Simulation summary

We ran r²SCAN+rVV10 on CsCl-type CoSi [Pm-3m] (+4.5% shear strain between [001] and [110]) and found that its near-Fermi-level density of states (DOS, window half-width ≈ 0.2 eV) is 0.539 states/eV per atom, its average Fermi velocity is 2.453 10⁵ m/s, its spin polarisation of the electronic states near the Fermi level is -67.52 %, its maximum local spin moment is 0.943 μ_B, its elastic strain energy is 6.841 meV atom⁻¹ and its shear stress τ is 4.759 GPa.

As measured, unstrained TiSi2 (Fddd) has a resistivity of 18 μΩ cm (298 K). When C54 TiSi2 [Fddd] (-1.2% uniaxial strain along [001]) is calculated with DFT (PBEsol), the ρ(300 K) is 10.5 μΩ·cm.